[transition-state theory on optB88-vdW//r2SCAN+rVV10] amorphous HfO2 with 6.7 OH per nm², trichloro(cyclopentadienyl)hafnium adsorbed on a full inhibitor layer of bis(dimethylamino)dimethylsilane (bound by SiMe2(NMe2)2 + H* → SiC4H12N* + C2H7N; 1.7 per nm²), 1.19 nm² cell, gas at 10 Pa (remark: not checked against measurements; one patch of a glass that a learned potential made; with estimated vibrations): lg θ_eq for molecular adsorption at 250 °C, with no reactions considered = -7.7
[transition-state theory on rev-vdW-DF2//r2SCAN+rVV10] amorphous SiO2 with 4.1×10¹⁴ OH/cm², 1-hexyne adsorbed, 1.45 nm² supercell, gas pressure 10 Pa (remark: not checked against measurements; one patch of a glass that a learned potential made; the slab has a lower form): lg θ_eq for molecular adsorption at 250 °C, with no reactions considered = -5.4
[transition-state theory on optB88-vdW//r2SCAN+rVV10] clean Ru(0001) surface, (dimethylamino)dimethyl(octyl)silane adsorbed, 1.57 nm² supercell, gas pressure 10 Pa (remark: not checked against measurements; crowded by its periodic images): lg θ_eq for molecular adsorption at 250 °C, with no reactions considered = 0.0
[transition-state theory on HSE06-D3(BJ)//r2SCAN+rVV10] amorphous Al2O3 with 7.2×10¹⁴ OH/cm², bis(ethylbenzene)molybdenum adsorbed on a full inhibitor layer of butylphosphonic acid (bound by BuPO3H2 + OH* → PC4H10O3* + H2O; 5.4 per nm²), 1.11 nm² supercell, gas pressure 10 Pa (remark: not checked against measurements; crowded by its periodic images; one patch of a glass that a learned potential made; the reference layer relaxed to a lower form; the slab has a lower form; with estimated vibrations): lg θ_eq for molecular adsorption at 250 °C, with no reactions considered = -7.7
[transition-state theory on r2SCAN+rVV10] amorphous Si3N4 with 4.3 NH2 and 4.3 NH per nm², W(CO)6 adsorbed, 1.16 nm² cell, gas at 10 Pa (remark: not checked against measurements; one patch of a glass that a learned potential made; the slab has a lower form): lg θ_eq for molecular adsorption at 250 °C, with no reactions considered = -8.3
[transition-state theory on optB88-vdW//r2SCAN+rVV10] amorphous WO3 with 4.1 OH per nm² (a model of tungsten's native oxide), tetrakis(dimethylamido)hafnium adsorbed on a full inhibitor layer of (dimethylamino)trimethylsilane (bound by SiMe3(NMe2) + H* → SiC3H9* + C2H7N; 2.7 per nm²), 1.46 nm² cell, gas at 10 Pa (remark: not checked against measurements; one patch of a glass that a learned potential made; with estimated vibrations): lg θ_eq for molecular adsorption at 250 °C, with no reactions considered = -7.2
[transition-state theory on optB88-vdW//r2SCAN+rVV10] clean Cu(111) surface, (diisopropylamino)silane adsorbed on a full inhibitor layer of aniline (bound by aniline → C6H6N* + ½ H2; 5.4 per nm²), less one molecule per cell,, 1.48 nm² supercell, gas pressure 10 Pa (remark: not checked against measurements; with estimated vibrations): lg θ_eq for molecular adsorption at 250 °C, with no reactions considered = -8.9
[transition-state theory on rev-vdW-DF2//r2SCAN+rVV10] bare TiN(100), tetrakis(dimethylamido)zirconium adsorbed on a full inhibitor layer of acetylacetone (enol) (bound by Hacac → C5H7O2* + ½ H2; 3.4 per nm²), 1.78 nm² cell, gas at 10 Pa (remark: not checked against measurements; its electronic state is in doubt; with estimated vibrations): lg θ_eq for molecular adsorption at 250 °C, with no reactions considered = -10.2
[transition-state theory on r2SCAN+rVV10] tungsten (110) surface with an ordered (2×1) oxygen adlayer in three-fold hollows at half-monolayer coverage, butanethiol adsorbed, 1.13 nm² supercell, gas pressure 10 Pa (remark: not checked against measurements): lg θ_eq for molecular adsorption at 250 °C, with no reactions considered = -1.0
[transition-state theory on HSE06-D3(BJ)//r2SCAN+rVV10] amorphous MoO3 with 4.1 OH per nm² (a model of molybdenum's native oxide), carrying the product of Mo(CO)6 → Mo(CO)5* + CO, H2 adsorbed, 1.46 nm² cell, gas at 10 Pa (remark: not checked against measurements; one patch of a glass that a learned potential made; the precursor's own reaction is doubtful): lg θ_eq for molecular adsorption at 250 °C, with no reactions considered = -7.3
[transition-state theory on r2SCAN+rVV10] clean Mo(110) surface, Mo(CO)6 adsorbed on a full inhibitor layer of HCOOH (bound by HCOOH → CHO2* + ½ H2; 7.2 per nm²), less one molecule per cell,, 1.54 nm² supercell, gas pressure 10 Pa (remark: not checked against measurements; with estimated vibrations): lg θ_eq for molecular adsorption at 250 °C, with no reactions considered = -5.8